First-principles data

compound, space group, system, theory, result
Y2AuZn, P4/mmm, "Cd substituting for Au, 1 in 8", rev-vdW-DF2, electronic DOS in a window of about ±0.4 eV centered on the Fermi energy 0.777 states/eV per atom
L12 Fe3Pt, Pm-3m, "Pd substituting for Pt, 1 in 8", GGA-PBEsol, electronic DOS in a window of about ±0.4 eV centered on the Fermi energy 1.229 states/eV per atom; spin polarisation in the vicinity of the Fermi level -28.58 %; net spin magnetic moment per cell 65.08 μB; maximum local spin moment 2.651 μB
LaScNi2Ga2, "P-3m1, trigonal", "neutral Sc monovacancy, 24-atom host supercell", r2SCAN meta-GGA, electronic DOS in a window of about ±0.4 eV centered on the Fermi energy 0.761 states/eV per atom
Ru5PdGa6, "C2/m, monoclinic", "Pb replacing Ga (next to 6 Ga, 1 Pd and 7 Ru), substituted fraction x = 1/12", optPBE-vdW, electronic DOS in a window of about ±0.4 eV centered on the Fermi energy 0.549 states/eV per atom
CuAl2-type AgIn2, -, "Sc replacing Ag, substituted fraction x = 1/8", HSE03, electronic DOS in a window of about ±0.4 eV centered on the Fermi energy 0.403 states/eV per atom
In3Sn, "P4/mmm, tetragonal", "neutral B interstitial defect, 32-atom host supercell", TASK, electronic DOS in a window of about ±0.4 eV centered on the Fermi energy 0.411 states/eV per atom
AgCuAu2Sn2, "Cmme, orthorhombic", -, GGA-PBEsol, electronic DOS in a window of about ±0.4 eV centered on the Fermi energy 0.320 states/eV per atom
YPt3P, "Pm, monoclinic", "neutral Pt monovacancy (9-fold site), 30-atom host supercell", r2SCAN+SOC, electronic DOS in a window of about ±0.4 eV centered on the Fermi energy 0.465 states/eV per atom